First-principles data

Compound	System	Theory	Remark	Result
amorphous HfO2	W on Hf's site, mean over sites	HSE06	this method missed its lab check; a learned potential made the glass; only 3 of 6 sites gave a value	ε_vert(0→-1) − E_VBM 5.43 eV; E_C − E_t, vertical transition 0 → -1 0.17 eV
amorphous Al0.58Si0.42O0.91N0.53	-	r²SCAN with HSE06's shift	a learned potential made the glass	calculated optical gap E_opt from Tauc extrapolation 5.181 eV; refractive index at 633 nm 1.789
amorphous Zr0.1667Si0.1667O0.6667	H interstitial defect, arithmetic mean over sites	r2SCAN	the same calculation in HSE06 failed its lab check; a learned potential made the glass	ε(+1/0) − E_v 3.84 eV; ε(0/−1) − E_v 2.88 eV; ε(+1/−1) − E_v 3.36 eV
amorphous Al0.54Hf0.46O1.39N0.23	-	r²SCAN+rVV10	a learned potential made the glass	density (d) 6.670 g cm⁻³; modulus of elasticity in tension 164.706 GPa; average cation coordination number 5.300; average distance between bonded atoms 1.982 Å; formation energy E_f -3.161 eV atom⁻¹